DFT results

compound; space group; functional; result
Ag2PbTiF8; P2/m; r2SCAN shifted to the HSE06 gap; "refractive index at 589 nm (at 39° from a) 1.73; refractive index at 589 nm (along b) 1.77; refractive index at 589 nm (at 45° from c) 1.81"
cubic Sc-Hf-Fe compound ScHfFe2; Fm-3m; r²SCAN; density 8.72 g/cm³